Computed values

r2SCAN+rVV10 run on pristine surface of amorphous InGaZnO4, surface O atom (bonded to In, and to C and Al of the adsorbate; 0.7 Å above the adsorbate-free surface's top heavy atom) beside reacted AlMe2Cl (split into CH3AlCl (on O) and CH3 (on O)), adsorbate coverage of 0.86 per nm² (remark: one small patch, and a learned potential made the glass; other products may be lower) finished: bond length O-In = 2.16 Å, bond length O-C (to the adsorbate) = 1.43 Å, bond length O-Al (to the adsorbate) = 1.82 Å
ωB97M-V//ωB97X-D3(BJ) run on gas-phase dissociation BCl2(SMe)⁺ → BCl(SMe)⁺ + Cl (remark: not checked against measurements) finished: dissociation energy at 0 K = 2.33 eV
r2SCAN+rVV10 with HSE06 band edges run on 2H-WSe2 in P63/mmc, interstitial Ta, in the growth that favours it most, with chemical potentials relative to the elements of -0.97 eV for Ta (remark: a lower state may be missing; not checked against measurements) finished: formation energy with Fermi level in mid gap = 5.87 eV
r²SCAN run on a-In-Ga-O (cation ratio In:Ga = 3:1), O atom (neighbours Ga at 1.91 Å (which has 5 O), In at 2.09 Å (5 O), In at 2.35 Å (6 O), In at 2.40 Å (6 O); 2.88 Å from the defect) at an O vacancy (charge +2; the missing O was bonded to 2 In and 1 Ga; nearest metals In at 2.1 Å, Ga at 2.4 Å, In at 2.8 Å, In at 3.1 Å and In at 3.5 Å) (remark: not checked against measurements; a learned potential made the glass; includes a lasting rearrangement of the glass; without the cell's charged background, about 0.2 eV higher per unit of positive charge; with the core hole its sign may differ) finished: initial-state O 1s binding-energy shift (relative to its element's mean in the defect-free film) = 0.20 eV, initial-state O 1s binding-energy shift (relative to the same atom without the defect) = 0.67 eV
rev-vdW-DF2 on r2SCAN+rVV10 geometries run on carbon-doped oxide (SiCOH) with one CH3 per Si (amorphous Si22C22O33H66 model), reaction Si-O + HF → Si-F + H-O of one molecule with one Si-O bond, for a single site chosen for its low-energy product, bond length 1.63 Å, the Si under attack bound to 3 O and 1 C and the departing O to 2 Si at 135° to that bond (remark: barely checked against measurements; the glass is a bond-switching model; probably about 0.2 eV too low, to judge by coupled cluster on molecules) finished: transition-state energy (relative to the free gas and the empty glass) = 0.69 eV, activation barrier (from the molecule's lowest state beside the bond) = 0.78 eV
PBEsol ΔSCF on r2SCAN+rVV10 geometries run on hydroxylated (-111) surface of monoclinic ZrO2 with 4.5 bridging OH groups per nm², C atom (in C6H6N; bonded to N and 2 C) of the adsorbed product of the step OH* + aniline → NHPh* + H2O, adsorbate coverage of 0.75 per nm² (remark: its lab check passed, but had no case like this; the product may have lower forms) finished: core-level C 1s binding energy (from the vacuum level of the adsorbate-free surface, calibrated to one measured line) = 290.02 eV
ωB97X-D3(BJ) run on reactant complex for gas-phase abstraction from NbCl5 by CH3 to give NbCl4 and CH3Cl, calculated as a doublet finished: Nb-Cl distance (bond that the reaction breaks) = 2.30 Å, Nb-Cl Mayer bond order (bond that the reaction breaks) = 1.13, C-Cl distance (bond that the reaction forms) = 3.22 Å, C-Cl Mayer bond order (bond that the reaction forms) = 0.00
HSE run on diamond cubic Si in No. 227, Al–Ga defect pair (AlSi–GaSi), -1 charge state, S = 1/2, near-C3v symmetry finished: net spin on all the Al atoms = 0.26 electrons, net spin on all the Ga atoms = 0.28 electrons, net spin on all the Si atoms = 0.47 electrons
HISS run on substitutional Mg on the Ga site plus added H near the a-SiO2/a-InGaZnO4 heterointerface (interface model 2), at a depth of 3.9 Å in amorphous InGaZnO4 from interface 1 (remark: one site in one model; a metastable level in HSE06; the same calculation in HSE06 missed its lab check) finished: transition level above valence band of amorphous InGaZnO4 (+2/+1) = 2.07 eV
HSE06 on r2SCAN geometries run on amorphous 1:1:2 indium-gallium-zinc oxide, In atom (bonded to 6 O; 3.63 Å from the defect) at interstitial H (charge -1; as H on metal; nearest metals Zn at 1.7 Å, Zn at 1.9 Å, In at 2.2 Å, Zn at 2.7 Å and Ga at 3.5 Å) (remark: such values missed their lab check, which had only other elements; a learned potential made the glass; usually not the lowest form at this charge) finished: quadrupole coupling C_Q of ¹¹⁵In = -305 MHz
GGA-PBEsol run on cubic Cu in No. 225, copper divacancy (remark: the same calculation in r2SCAN missed its lab check on diffusion in compounds, but not in pure metals) finished: migration barrier = 0.50 eV, activation energy of diffusion, formation plus migration = 2.96 eV
r2SCAN+rVV10 run on clean NiSi(010) slab (Miller indices referred to the Pnma cell with b shortest), C atom (bonded to O and 2 C, and to Si of the surface) of intact adsorbed acetone, adsorbate coverage of 0.89 per nm² (remark: the thin slab distorts; the surface is metastable, as it has a lower form) finished: bond length C-O = 1.45 Å, bond length C-C = 1.52 Å, bond length C-Si (to the surface) = 2.00 Å, height above the adsorbate-free surface's top heavy atom = 1.8 Å
a collision-limit estimate on ωB97M-V//PBE0-D3(BJ) run on gas-phase reaction Cr(CO)5(CNMe) → Cr(CO)4(CNMe) + CO, CNMe: methyl isocyanide (remark: not checked against measurements) finished: log10 of an upper bound on the high-pressure rate constant in s⁻¹ (200 °C) = 1.9, log10 of an upper bound on the high-pressure rate constant in s⁻¹ (300 °C) = 5.0, log10 of an upper bound on the high-pressure rate constant in s⁻¹ (400 °C) = 7.1
ωB97M-V//ωB97X-D3(BJ) run on gas-phase reaction Al(CH3CH(CH3)O)(CH3)2 + Si(NH2)4 → Al(CH3)2(NH2) + Si(NH2)3(OCH(CH3)2), second reactant: a molecular model of an amino group; surface modeled: silicon nitride (remark: not checked against measurements) finished: transition-state enthalpy at 298 K (relative to the separated reactants, singlet path, step 1 of 2) = -60.0 kJ/mol
HSE06 on r2SCAN+rVV10 geometries run on monoclinic (P21/c) ZrO2 with Y on 12.5% of the cation sites and compensating vacancies on 3.12% of the O sites, with the dopants clustered on neighbouring sites, no external stress, supercell composition Zr28Y4O62 (remark: not checked against measurements; the polar phase is strongly distorted) finished: highest filled level relative to the polar Pca21 phase's (aligned at the anions) = -0.03 eV, lowest empty level relative to the polar Pca21 phase's (aligned at the anions) = -0.29 eV
r²SCAN run on B1 MgO, Pt replacing Mg (PtMg), uncharged, 2 unpaired e⁻ finished: distance from Pt to O (the 6 nearest O) = 2.23 Å, stretching force constant between Pt and O (the 6 nearest O) = 6.0 eV/Å²